Calculated properties

| compound | symmetry | case | theory | remark | result |
|---|---|---|---|---|---|
| zinc-blende GaP | F-43m | Zr on Ga's site, charge +1, atom: P with 4 Ga at 2.36 to 2.37 Å, 4.5 Å from the defect | PBEsol ΔSCF on r2SCAN geometries | such values missed their lab check, which had only other elements; one k-point can split like atoms by about 0.3 eV | core-level P 2p binding-energy shift (relative to the perfect crystal) 0.26 eV |
| 2H-MoS2 | P63/mmc, #194 | complex of a C-for-S substitution and a P-for-S substitution (CS–PS), 2H polytype, at the measured lattice, charge -1, atom: P with 1 C at 2.10 Å and 3 Mo at 2.43 Å, part of the defect | HSE06 ΔSCF on r2SCAN geometries | such values missed their lab check, which had only other elements | core-level P 2p binding-energy shift (relative to P on S's site at charge -1) 0.74 eV |
| zinc-blende InP | F-43m | Y on In's site, charge 0, atom: P with 3 In at 2.55 Å and 1 Y at 2.68 Å, 2.7 Å from the defect | PBEsol ΔSCF on r2SCAN geometries | such values missed their lab check, which had only other elements; one k-point can split like atoms by about 0.3 eV | core-level P 2p binding-energy shift (relative to the perfect crystal) -0.32 eV |
| α-quartz GeO2 | - | complex of a P-for-Ge substitution and an Y-for-Ge substitution (PGe–YGe), charge 0, atom: P with 4 O at 1.49 to 1.57 Å, part of the defect | r2SCAN ΔSCF | such values missed their lab check, which had only other elements | core-level P 2p binding-energy shift (relative to P on Ge's site at charge +1) -1.14 eV; initial-state part of the P 2p shift (relative to P on Ge's site at charge +1) -1.19 eV; final-state (screening) part of the P 2p shift (relative to P on Ge's site at charge +1) 0.05 eV |
| zircon-type HfSiO4 | - | complex of a N-for-O substitution and a P-for-Si substitution (NO–PSi), charge 0, atom: P with 1 N at 1.55 Å and 3 O at 1.57 to 1.58 Å, part of the defect | PBEsol ΔSCF on r2SCAN geometries | such values missed their lab check, which had only other elements | core-level P 2p binding-energy shift (relative to P on Si's site at charge +1) -1.39 eV |
| 2H-WSe2 | - | complex of a P-for-Se substitution and a Re-for-W substitution (PSe–ReW), 2H polytype, at the measured lattice, charge 0, atom: P with 1 Re at 2.42 Å and 2 W at 2.43 Å, part of the defect | r2SCAN ΔSCF | such values missed their lab check, which had only other elements | core-level P 2p binding-energy shift (relative to P on Se's site at charge -1) 0.65 eV; initial-state part of the P 2p shift (relative to P on Se's site at charge -1) 0.65 eV; final-state (screening) part of the P 2p shift (relative to P on Se's site at charge -1) 0.00 eV |
| 4H-SiC | P63mc, #186 | complex of a P-for-Si substitution and a Sc-for-Si substitution (PSi–ScSi), 4H polytype, charge 0, on the Si site with 4 C at 1.88 to 1.89 Å, atom: P with 4 C at 1.75 to 1.83 Å, part of the defect | r2SCAN ΔSCF | such values missed their lab check, which had only other elements | core-level P 2p binding-energy shift (relative to P on Si's site at charge +1) -0.52 eV; initial-state part of the P 2p shift (relative to P on Si's site at charge +1) -0.54 eV; final-state (screening) part of the P 2p shift (relative to P on Si's site at charge +1) 0.02 eV |